Calculated properties

Task: estimate the r2SCAN on r2SCAN+rVV10 geometries result for a freestanding (111)-oriented ZrO2 thin film 2 cation layers thick, cut from the ferroelectric orthorhombic Pca2_1 phase (polar axis along c, 4 H2O adsorbed on each surface per 46 Å² cell) (remark: not checked against measurements; includes the effect of the field from its faces' net charge).
Answer: slab energy in excess of the bulk crystal and free H2O at 0 K, divided by the total area of both surfaces -0.305 J m⁻² and excess energy over the bulk monoclinic (P21/c) polymorph and free H2O molecules at 0 K -167.8 meV per cation

Q: What does LDA on r2SCAN+rVV10 geometries give for a freestanding (011)-oriented HfO2 thin film 8 cation layers thick, cut from the ferroelectric orthorhombic Pca2_1 phase (polar along c, unpassivated, lateral cell optimized, areas and face polarities as cut) (remark: not checked against measurements; the film left that phase as it relaxed, and what it became depends on the search)?
A: The surface excess energy per unit area relative to the parent crystal, averaged over both sides is 1.216 J m⁻², the relative energy ΔE referenced to monoclinic P21/c bulk is 401.0 meV per cation and the E_vac at the face with positive polarisation charge referenced to E_vac at the face with negative polarisation charge is 0.00 eV.